DFT results

scalar-relativistic CCSD(T) gives a two-atom system of uncharged He and Mg in free space (state: lowest found, energy reference: free atoms) (remark: not checked against measurements) an energy relative to the separated atoms at R = 0.6 Å of 63.82 eV, an energy relative to the separated atoms at R = 0.7 Å of 40.69 eV, an energy relative to the separated atoms at R = 0.8 Å of 25.90 eV, an energy relative to the separated atoms at R = 0.9 Å of 16.63 eV, an energy relative to the separated atoms at R = 1 Å of 10.85 eV and an energy relative to the separated atoms at R = 1.1 Å of 7.250 eV.
scalar-relativistic LDA predicts that a two-atom system of uncharged Os and Pt in free space (state: lowest found, energy reference: free atoms) (remark: not checked against measurements; lacks spin-orbit coupling, which matters here) has an energy relative to the separated atoms at R = 1.1 Å of 185.0 eV, an energy relative to the separated atoms at R = 1.2 Å of 111.4 eV, an energy relative to the separated atoms at R = 1.3 Å of 65.94 eV, an energy relative to the separated atoms at R = 1.4 Å of 37.92 eV, an energy relative to the separated atoms at R = 1.5 Å of 20.66 eV and an energy relative to the separated atoms at R = 1.6 Å of 10.08 eV.
scalar-relativistic ωB97M-V gives a two-atom system of uncharged C and Cu in free space (state: lowest found, energy reference: free atoms) (remark: not checked against measurements) an energy relative to the separated atoms at R = 1.5 Å of -1.206 eV.
scalar-relativistic CCSD(T) predicts that a two-atom system of uncharged K and Sc in free space (state: lowest found, energy reference: free atoms) (remark: not checked against measurements) has an energy relative to the separated atoms at R = 0.5 Å of 879.1 eV, an energy relative to the separated atoms at R = 0.7 Å of 334.0 eV, an energy relative to the separated atoms at R = 0.8 Å of 206.8 eV, an energy relative to the separated atoms at R = 0.9 Å of 131.4 eV, an energy relative to the separated atoms at R = 1 Å of 89.85 eV and an energy relative to the separated atoms at R = 1.1 Å of 63.87 eV.
scalar-relativistic CCSD(T) predicts that a two-atom system of uncharged O and Zn in free space (state: lowest found, energy reference: free atoms) (remark: not checked against measurements) has an energy relative to the separated atoms at R = 0.4 Å of 926.6 eV, an energy relative to the separated atoms at R = 0.45 Å of 645.9 eV, an energy relative to the separated atoms at R = 0.5 Å of 460.2 eV, an energy relative to the separated atoms at R = 0.6 Å of 248.6 eV, an energy relative to the separated atoms at R = 0.7 Å of 143.3 eV and an energy relative to the separated atoms at R = 0.8 Å of 85.55 eV.
scalar-relativistic PBE0 gives a two-atom system of uncharged Ca and Mo in free space (state: lowest found, energy reference: free atoms) (remark: not checked against measurements) an energy relative to the separated atoms at R = 1.2 Å of 50.58 eV, an energy relative to the separated atoms at R = 1.3 Å of 32.84 eV, an energy relative to the separated atoms at R = 1.4 Å of 20.98 eV, an energy relative to the separated atoms at R = 1.5 Å of 13.25 eV, an energy relative to the separated atoms at R = 1.6 Å of 8.324 eV and an energy relative to the separated atoms at R = 1.8 Å of 3.575 eV.
scalar-relativistic LDA predicts that an isolated pair of neutral P and Mo atoms (lowest electronic state found, relative to the separate atoms) (remark: not checked against measurements) has an energy relative to the separated atoms at R = 1.8 Å of -3.189 eV and an energy relative to the separated atoms at R = 2 Å of -4.635 eV.
scalar-relativistic Hartree-Fock predicts that an isolated pair of neutral Mg and K atoms (lowest electronic state found, relative to the separate atoms) (remark: not checked against measurements) has an energy relative to the separated atoms at R = 0.125 Å of 11426.9 eV, an energy relative to the separated atoms at R = 0.15 Å of 8355.7 eV, an energy relative to the separated atoms at R = 0.2 Å of 4839.1 eV, an energy relative to the separated atoms at R = 0.25 Å of 3041.6 eV, an energy relative to the separated atoms at R = 0.3 Å of 2055.1 eV and an energy relative to the separated atoms at R = 0.35 Å of 1478.0 eV.
scalar-relativistic CCSD(T) gives a two-atom system of uncharged Al and Y in free space (state: lowest found, energy reference: free atoms) (remark: not checked against measurements) an energy relative to the separated atoms at R = 0.25 Å of 5900.0 eV, an energy relative to the separated atoms at R = 0.3 Å of 3842.0 eV, an energy relative to the separated atoms at R = 0.35 Å of 2633.2 eV, an energy relative to the separated atoms at R = 0.4 Å of 1889.1 eV, an energy relative to the separated atoms at R = 0.45 Å of 1399.7 eV and an energy relative to the separated atoms at R = 0.5 Å of 1044.6 eV.
scalar-relativistic Hartree-Fock predicts that a two-atom system of uncharged Pb and Bi in free space (state: lowest found, energy reference: free atoms) (remark: not checked against measurements; lacks spin-orbit coupling, which matters here) has an energy relative to the separated atoms at R = 1.2 Å of 193.3 eV, an energy relative to the separated atoms at R = 1.3 Å of 126.5 eV, an energy relative to the separated atoms at R = 1.4 Å of 83.62 eV, an energy relative to the separated atoms at R = 1.5 Å of 55.71 eV, an energy relative to the separated atoms at R = 1.6 Å of 37.30 eV and an energy relative to the separated atoms at R = 1.8 Å of 16.73 eV.
scalar-relativistic LDA gives a two-atom system of uncharged Pd and Hg in free space (state: lowest found, energy reference: free atoms) (remark: not checked against measurements) an energy relative to the separated atoms at R = 0.4 Å of 8176.8 eV, an energy relative to the separated atoms at R = 0.45 Å of 5693.1 eV, an energy relative to the separated atoms at R = 0.5 Å of 4085.3 eV, an energy relative to the separated atoms at R = 0.6 Å of 2255.1 eV, an energy relative to the separated atoms at R = 0.7 Å of 1297.4 eV and an energy relative to the separated atoms at R = 0.8 Å of 761.9 eV.
scalar-relativistic PBE0 predicts that an isolated pair of neutral Si and Cr atoms (lowest electronic state found, relative to the separate atoms) (remark: not checked against measurements) has an energy relative to the separated atoms at R = 1 Å of 63.72 eV, an energy relative to the separated atoms at R = 1.1 Å of 39.83 eV, an energy relative to the separated atoms at R = 1.2 Å of 25.01 eV, an energy relative to the separated atoms at R = 1.3 Å of 15.75 eV, an energy relative to the separated atoms at R = 1.4 Å of 9.842 eV and an energy relative to the separated atoms at R = 1.5 Å of 5.953 eV.
scalar-relativistic MP2 predicts that a two-atom system of uncharged Sr and W in free space (state: lowest found, energy reference: free atoms) (remark: not checked against measurements; lacks spin-orbit coupling, which matters here) has an energy relative to the separated atoms at R = 1.8 Å of 6.009 eV, an energy relative to the separated atoms at R = 2 Å of 2.572 eV, an energy relative to the separated atoms at R = 2.4 Å of 0.374 eV, an energy relative to the separated atoms at R = 2.6 Å of -0.425 eV and an energy relative to the separated atoms at R = 2.8 Å of -0.781 eV.
scalar-relativistic CCSD(T) predicts that an isolated pair of neutral Ga and Br atoms (lowest electronic state found, relative to the separate atoms) (remark: not checked against measurements) has an energy relative to the separated atoms at R = 1.4 Å of 18.43 eV, an energy relative to the separated atoms at R = 1.5 Å of 10.54 eV, an energy relative to the separated atoms at R = 1.6 Å of 5.222 eV, an energy relative to the separated atoms at R = 1.8 Å of -0.686 eV and an energy relative to the separated atoms at R = 2 Å of -3.180 eV.
scalar-relativistic r²SCAN gives an isolated pair of neutral Cr and Sr atoms (lowest electronic state found, relative to the separate atoms) (remark: not checked against measurements) an energy relative to the separated atoms at R = 1.2 Å of 49.13 eV, an energy relative to the separated atoms at R = 1.3 Å of 31.95 eV, an energy relative to the separated atoms at R = 1.4 Å of 20.90 eV, an energy relative to the separated atoms at R = 1.5 Å of 13.82 eV, an energy relative to the separated atoms at R = 1.6 Å of 9.346 eV and an energy relative to the separated atoms at R = 1.8 Å of 4.550 eV.
scalar-relativistic CCSD(T) predicts that a two-atom system of uncharged N and O in free space (state: lowest found, energy reference: free atoms) (remark: not checked against measurements) has an energy relative to the separated atoms at R = 0.05 Å of 11575.1 eV, an energy relative to the separated atoms at R = 0.07 Å of 7409.0 eV, an energy relative to the separated atoms at R = 0.1 Å of 4439.3 eV, an energy relative to the separated atoms at R = 0.125 Å of 3123.3 eV, an energy relative to the separated atoms at R = 0.15 Å of 2290.4 eV and an energy relative to the separated atoms at R = 0.2 Å of 1345.3 eV.
scalar-relativistic r²SCAN gives a homonuclear pair of neutral silicon atoms in isolation (state: lowest found, energy reference: free atoms) (remark: not checked against measurements) an energy relative to the separated atoms at R = 1.5 Å of 4.537 eV, an energy relative to the separated atoms at R = 1.6 Å of 1.625 eV, an energy relative to the separated atoms at R = 1.8 Å of -1.661 eV and an energy relative to the separated atoms at R = 2 Å of -3.093 eV.
scalar-relativistic PBE0 gives a two-atom system of uncharged Ar and In in free space (state: lowest found, energy reference: free atoms) (remark: not checked against measurements) an energy relative to the separated atoms at R = 3.25 Å of 0.033 eV.
scalar-relativistic MP2 predicts that a two-atom system of uncharged Na and Mn in free space (state: lowest found, energy reference: free atoms) (remark: not checked against measurements; less sure, as one determinant describes the pair poorly) has an energy relative to the separated atoms at R = 1.6 Å of 6.554 eV and an energy relative to the separated atoms at R = 1.8 Å of 4.055 eV.
scalar-relativistic MP2 gives an isolated pair of neutral Se and Ru atoms (lowest electronic state found, relative to the separate atoms) (remark: not checked against measurements) an energy relative to the separated atoms at R = 0.45 Å of 3146.5 eV, an energy relative to the separated atoms at R = 0.5 Å of 2243.2 eV, an energy relative to the separated atoms at R = 0.6 Å of 1196.4 eV, an energy relative to the separated atoms at R = 0.7 Å of 696.5 eV, an energy relative to the separated atoms at R = 0.8 Å of 429.2 eV and an energy relative to the separated atoms at R = 0.9 Å of 270.2 eV.
scalar-relativistic PBE0 predicts that a two-atom system of uncharged Br and Te in free space (state: lowest found, energy reference: free atoms) (remark: not checked against measurements) has an energy relative to the separated atoms at R = 0.3 Å of 10709.3 eV, an energy relative to the separated atoms at R = 0.35 Å of 7301.0 eV, an energy relative to the separated atoms at R = 0.4 Å of 5108.0 eV, an energy relative to the separated atoms at R = 0.45 Å of 3603.0 eV, an energy relative to the separated atoms at R = 0.5 Å of 2626.4 eV and an energy relative to the separated atoms at R = 0.6 Å of 1504.4 eV.
scalar-relativistic r²SCAN predicts that a two-atom system of uncharged Ga and Nb in free space (state: lowest found, energy reference: free atoms) (remark: not checked against measurements) has an energy relative to the separated atoms at R = 1.3 Å of 38.48 eV, an energy relative to the separated atoms at R = 1.4 Å of 25.14 eV, an energy relative to the separated atoms at R = 1.5 Å of 16.14 eV, an energy relative to the separated atoms at R = 1.6 Å of 10.09 eV, an energy relative to the separated atoms at R = 1.8 Å of 3.481 eV and an energy relative to the separated atoms at R = 2 Å of 0.249 eV.
scalar-relativistic PBE0 gives a two-atom system of uncharged In and Sn in free space (state: lowest found, energy reference: free atoms) (remark: not checked against measurements) an energy relative to the separated atoms at R = 0.35 Å of 9164.9 eV, an energy relative to the separated atoms at R = 0.4 Å of 6362.9 eV, an energy relative to the separated atoms at R = 0.45 Å of 4623.2 eV, an energy relative to the separated atoms at R = 0.5 Å of 3445.2 eV, an energy relative to the separated atoms at R = 0.6 Å of 1959.6 eV and an energy relative to the separated atoms at R = 0.7 Å of 1133.3 eV.
scalar-relativistic r²SCAN predicts that an isolated pair of neutral Re and Bi atoms (lowest electronic state found, relative to the separate atoms) (remark: not checked against measurements; lacks spin-orbit coupling, which matters here) has an energy relative to the separated atoms at R = 2 Å of 2.806 eV, an energy relative to the separated atoms at R = 2.2 Å of -0.511 eV and an energy relative to the separated atoms at R = 2.4 Å of -1.556 eV.